Computed values

At the DFT (PBEsol) level, Pb₂P₂S₇(001) (space group #5) (14.6 Å thick film) shows a mean distance to the closest neighbouring atom of 2.175 Å, a film thickness (nucleus to nucleus) of 13.51 Å and a min. internuclear distance of 1.979 Å.
At the DFT (PBEsol) level, the (11-20) surface of FeCo3 (space group P-6m2) (3.7 Å film) shows a mean distance to the closest neighbouring atom of 2.340 Å, a film thickness (nucleus to nucleus) of 2.435 Å and a min. internuclear distance of 2.294 Å.
According to DFT (r2SCAN), vacancy-ordered double perovskite Cs₂PtBr₆(110) (3.9 Å thick film) has a mean distance to the closest neighbouring atom of 2.742 Å, a film thickness (nucleus to nucleus) of 3.564 Å and a min. internuclear distance of 2.495 Å.
At the DFT (PBE) level, the (100) surface of tetragonal CsO2 (space group I4/mmm) (4.5 Å film) shows a mean distance to the closest neighbouring atom of 1.889 Å, a film thickness (nucleus to nucleus) of 1.964 Å and a min. internuclear distance of 1.340 Å.
According to DFT (PBE), the (10-10) surface of SiAl2 (space group P-3m1) (7.4 Å film) has a mean distance to the closest neighbouring atom of 2.683 Å, a film thickness (nucleus to nucleus) of 6.502 Å and a min. internuclear distance of 2.635 Å.
At the PBE+D3(BJ) level, a two-dimensional (2D) nanosheet of MoReS₄ (space group #8) (thickness of 2 layers) shows a mean distance to the closest neighbouring atom of 2.387 Å, a thickness excluding van der Waals radii of 9.319 Å and an avg. interlayer spacing of 6.029 Å.
According to DFT (PBE), ZrTiO₄(100) (space group #119) (3.9 Å thick film) has a mean distance to the closest neighbouring atom of 1.912 Å, a film thickness (nucleus to nucleus) of 3.258 Å and a min. internuclear distance of 1.795 Å.
At the DFT (PBEsol) level, the (100) surface of InAl3As4 (space group I4/mmm) (8.1 Å film) shows a mean distance to the closest neighbouring atom of 2.589 Å, a film thickness (nucleus to nucleus) of 5.734 Å and a min. internuclear distance of 2.499 Å.
According to DFT (PBEsol), IrCu₅Al₄(010) (space group #12) (8.0 Å thick film) has a mean distance to the closest neighbouring atom of 2.439 Å, a film thickness (nucleus to nucleus) of 6.388 Å and a min. internuclear distance of 2.367 Å.
At the DFT (PBEsol) level, the (010) surface of TiPdSi2 (space group P21/m) (5.3 Å film) shows a mean distance to the closest neighbouring atom of 2.432 Å, a film thickness (nucleus to nucleus) of 4.103 Å and a min. internuclear distance of 2.330 Å.
At the PBE+D3(BJ) level, a two-dimensional (2D) nanosheet of Hf₃SnSe₈ (space group #164) (1L nanosheet) shows a mean distance to the closest neighbouring atom of 2.686 Å, a thickness excluding van der Waals radii of 3.197 Å and an a of 7.530 Å.
According to DFT (PBE), the (001) surface of alpha-cristobalite SiO2 (space group P41212) (5.3 Å film) has a mean distance to the closest neighbouring atom of 1.587 Å, a film thickness (nucleus to nucleus) of 4.476 Å and a min. internuclear distance of 1.534 Å.
According to DFT (PBEsol), a (110) film of ScInN2 (about 9 Å thick ({100} on the underlying cubic axes), with Al for the outermost Sc) has a mean distance to the closest neighbouring atom of 2.158 Å, a thickness excluding van der Waals radii of 6.947 Å and a shortest interatomic distance between a substituted site and the remainder of the film of 1.937 Å.
At the DFT (LDA) level, PtNiSi₂(010) (space group #26) (11.5 Å thick film) shows a mean distance to the closest neighbouring atom of 2.298 Å, a film thickness (nucleus to nucleus) of 10.18 Å and a min. internuclear distance of 2.246 Å.
According to DFT (r2SCAN), the (001) surface of alpha-CsReO4 (space group I41/amd) (14.7 Å film) has a mean distance to the closest neighbouring atom of 1.964 Å, a film thickness (nucleus to nucleus) of 12.97 Å and a min. internuclear distance of 1.738 Å.
At the DFT (PBE) level, SnSi₃CGe₃(010) (space group #8) (7.6 Å thick film) shows a mean distance to the closest neighbouring atom of 2.187 Å, a film thickness (nucleus to nucleus) of 6.806 Å and a min. internuclear distance of 1.803 Å.
According to DFT (PBEsol), the (11-20) surface of BAlAsSb (space group R3m) (5.8 Å film) has a mean distance to the closest neighbouring atom of 2.128 Å, a film thickness (nucleus to nucleus) of 4.524 Å and a min. internuclear distance of 1.736 Å.
According to DFT (PBE), C14 Laves phase KAu₂(101̄0) (5.0 Å thick film) has a mean distance to the closest neighbouring atom of 3.066 Å, a film thickness (nucleus to nucleus) of 4.137 Å and a min. internuclear distance of 2.791 Å.
At the DFT (PBEsol) level, CoNiAsSb(112̄0) (space group #156) (5.6 Å thick film) shows a mean distance to the closest neighbouring atom of 2.338 Å, a film thickness (nucleus to nucleus) of 4.074 Å and a min. internuclear distance of 2.244 Å.
At the DFT (PBE) level, fcc Ni(001) (8.8 Å thick film) shows a mean distance to the closest neighbouring atom of 2.451 Å, a film thickness (nucleus to nucleus) of 6.936 Å and a min. internuclear distance of 2.442 Å.
According to DFT (PBEsol), the (11-20) surface of PbSb2O6-type CaSb2O6 (space group P-31m) (7.9 Å film) has a mean distance to the closest neighbouring atom of 1.994 Å, a film thickness (nucleus to nucleus) of 7.234 Å and a min. internuclear distance of 1.869 Å.
At the PBE+D3(BJ) level, a sheet of GaSbTe3 (space group R3m) (3 layers) shows a mean distance to the closest neighbouring atom of 2.897 Å, a thickness excluding van der Waals radii of 26.57 Å and an avg. interlayer spacing of 9.766 Å.
According to DFT (PBEsol), the (110) surface of B2 TiZn (space group Pm-3m) (8.8 Å film) has a mean distance to the closest neighbouring atom of 2.691 Å, a film thickness (nucleus to nucleus) of 7.039 Å and a min. internuclear distance of 2.675 Å.
According to rVV10, a two-dimensional (2D) nanosheet of BN (space group #187) (1L nanosheet) has a mean distance to the closest neighbouring atom of 1.454 Å, a thickness excluding van der Waals radii of 0.000 Å and an a of 2.519 Å.